Computed values

According to DFT-r2SCAN, SnCr<sub>8</sub>Cu<sub>3</sub>S<sub>16</sub> (space group R3m, No. 160) has a mean Bader charge (Cu) of 0.62 e, a mean Bader charge (Cr) of 1.40 e, a mean Bader charge (Sn) of 1.58 e and a mean Bader charge (S) of -0.91 e.
At the DFT-r2SCAN level, In<sub>2</sub>Ta<sub>3</sub>TiC<sub>2</sub> (space group P3m1, No. 156) shows a mean Bader charge (Ti) of 1.48 e, a mean Bader charge (Ta) of 1.24 e, a mean Bader charge (In) of -0.56 e and a mean Bader charge (C) of -2.04 e.
According to DFT-r2SCAN, La6Pd2Au (space group Immm) has a mean Bader charge (La) of 0.89 e, a mean Bader charge (Pd) of -1.63 e and a mean Bader charge (Au) of -2.08 e.
According to DFT-r2SCAN, Cd<sub>2</sub>SrNaF<sub>8</sub> (space group Pmmm, No. 47) has a mean Bader charge (Na) of 0.91 e, a mean Bader charge (Sr) of 1.71 e, a mean Bader charge (Cd) of 1.57 e and a mean Bader charge (F) of -0.72 e.